DFT-LDA gives Ti2PtPdGa2 (P-6m2) (under 12 GPa pressure) a volume of 13.6 Å3/atom. DFT-LDA predicts that V2Se (P4/nmm) has a volume of 15.1 Å3/atom. HSE06 hybrid DFT predicts that Ba3OS2 (P-3m1) (ε_[1-100] = +2.4%, uniaxial) has a volume of 28.7 Å3/atom. OFR2 gives Ca2AuIn (P4/mmm) a volume of 25.2 Å3/atom. r2SCAN meta-GGA predicts that Ba2CuNiGe6 (Amm2) has a volume of 20.8 Å3/atom. r2SCAN meta-GGA predicts that InAlMo2O8 (P-3m1) (-0.5% equibiaxial strain in (0001)) has a volume of 16.1 Å3/atom. mBEEF predicts that Mg2STe (R3m) has a volume of 27.7 Å3/atom. HSE06 hybrid DFT gives LaAl4AgS8 (R3m) a volume of 20.5 Å3/atom. rMS-RPBEl predicts that KNaTeBr6 (P312) has a volume of 42.7 Å3/atom. B3LYP+SOC gives CoSb2-type IrN2 (ε_[100] = -0.75%, uniaxial) a volume of 9.3 Å3/atom. r²SCAN+D3(BJ)-ATM gives Li4TiSnO6 (C2/m) a volume of 9.7 Å3/atom. r²SCAN+SOC predicts that ScTaB4 (Immm) has a volume of 9.4 Å3/atom.